DFT results

Crystal, Case, Method, Remark, Result
amorphous oxide with a metal composition of In:Ga:Zn = 1:4:1, "O atom (bonded to 1 In, 1 Ga and 1 Zn; 3.83 Å from the defect) at an O vacancy (charge +2; the missing O was bonded to 2 Ga and 2 Zn; nearest metals Ga at 2.0 Å, Zn at 2.4 Å, Ga at 2.8 Å, Zn at 2.9 Å and Zn at 3.3 Å)", LAK on r2SCAN geometries, such values missed their lab check; a learned potential made the glass, quadrupole coupling C_Q of ¹⁷O 5.96 MHz
"InGaZnO4 (amorphous, quench rate = 270 K/ps)", "O atom (bonded to 1 In and 2 Ga; 3.90 Å from the defect) at an O vacancy with one H 3.5 Å away (charge -1; as H on metal; the missing O was bonded to 1 In and 3 Zn; the metals nearest to the vacant site are In at 1.6 Å, In at 1.8 Å, Zn at 2.0 Å, Zn at 3.6 Å and In at 3.9 Å)", r2SCAN, "such values missed their lab check; a learned potential made the glass; metals trap two of the electrons, and in HSE06 such forms are almost never as stable as charge +1; includes a lasting rearrangement of the glass", quadrupole coupling C_Q of ¹⁷O 5.34 MHz; field-gradient asymmetry η 0.83
amorphous In-Ga-O with In:Ga = 1:2, "O atom (bonded to 3 In and 1 Ga at 1.93 to 2.33 Å), sample 7, generated by quenching, no defect introduced", r2SCAN with semicore states, such values missed their lab check; a learned potential made the glass, quadrupole coupling C_Q of ¹⁷O 2.17 MHz
amorphous In-Ga-O with In:Ga = 1:5, "O atom (bonded to 1 In and 2 Ga; 3.67 Å from the defect) at an O vacancy (charge +2; the missing O was bonded to 3 Ga; nearest metals Ga at 1.8 Å, Ga at 2.0 Å, Ga at 2.3 Å, Ga at 2.5 Å and Ga at 3.2 Å)", r2SCAN, such values missed their lab check; a learned potential made the glass; includes a lasting rearrangement of the glass, quadrupole coupling C_Q of ¹⁷O 4.30 MHz; field-gradient asymmetry η 0.25